DFT results

PtTiTe4 in P-3m1 | rVV10 (remark: without LO-TO splitting) | highest optical phonon frequency at Γ: 241 cm^-1
ordered Ba0.75Sr0.25 in P-6m2 | r²SCAN (remark: without LO-TO splitting) | highest optical phonon frequency at Γ: 78 cm^-1
Pb2ZnI6 in P-31m, on the lattice of Pb2CdI6 | PET-OMAD-S+D3(BJ) (machine-learned potential) (remark: without LO-TO splitting) | highest optical phonon frequency at Γ: 128 cm^-1
Be2Cd4SeTe5 in P3m1 | r²SCAN (remark: without LO-TO splitting) | highest optical phonon frequency at Γ: 515 cm^-1